Calculated properties

At the r²SCAN level, ZrCuKTeSe₂ in Pnma shows a formation energy of -1.22 eV/atom.